Calculated properties

CCSD(T)//ωB97X-D3(BJ) gives the gas-phase dissociation Ni(CO)(CNMe) → Ni(CO) + CNMe (CNMe: methyl isocyanide) (remark: not checked against measurements; some of this molecule's thresholds have a large triples correction) a BDE(0 K) of 2.15 eV.

PBE0-D3(BJ)//ωB97X-D3(BJ) gives the gas-phase dissociation MoCp(NO) → Mo(NO) + Cp (remark: not checked against measurements; a ground state's spin is unsure) a BDE(0 K) of 3.51 eV.

CCSD(T)//ωB97X-D3(BJ) predicts that the gas-phase dissociation SiPh(OMe) → Si(OMe) + Ph (remark: not checked against measurements) has a BDE(0 K) of 3.72 eV.

ωB97M-V//ωB97X-D3(BJ) predicts that the gas-phase dissociation MoCp2Br2 → MoCpBr2 + Cp (remark: not checked against measurements) has a BDE(0 K) of 2.68 eV.

r²SCAN-D4//ωB97X-D3(BJ) predicts that the gas-phase dissociation ZrF4(NHMe2) → ZrF3(NHMe2) + F (remark: not checked against measurements) has a BDE(0 K) of 6.73 eV.

r²SCAN-D4//ωB97X-D3(BJ) gives the gas-phase dissociation Hf(vinyl)Cl3 → Hf(vinyl)Cl2 + Cl (remark: not checked against measurements) a BDE(0 K) of 5.24 eV.

ωB97M-V//ωB97X-D3(BJ) predicts that the gas-phase bond fission of AlH2(OSiH3) yielding AlH(OSiH3) + H (remark: not checked against measurements) has a BDE(0 K) of 3.64 eV.

B2GP-PLYP-D3(BJ)//ωB97X-D3(BJ) gives the gas-phase dissociation Cu(acac)(CO) → Cu(acac) + CO (acac: acetylacetonato) (remark: not checked against measurements) a BDE(0 K) of 1.73 eV.

CCSD(T)//ωB97X-D3(BJ) predicts that the gas-phase dissociation CdI2 → CdI + I (remark: not checked against measurements) has a BDE(0 K) of 2.83 eV.

ωB97M-V//ωB97X-D3(BJ) gives the gas-phase dissociation Ir(acac)3 → Ir(acac)2 + acac (acac: acetylacetonato) (remark: not checked against measurements) a BDE(0 K) of 3.34 eV.

ωB97M-V//ωB97X-D3(BJ) predicts that the gas-phase bond fission of GaH3(C2H4) yielding GaH2(C2H4) + H (remark: not checked against measurements) has a BDE(0 K) of 2.99 eV.

PBE0-D3(BJ)//ωB97X-D3(BJ) gives the gas-phase dissociation iPr → CH3CH + CH3 (parent molecule: isopropyl radical) (remark: not checked against measurements; a ground state's spin is unsure) a BDE(0 K) of 4.17 eV.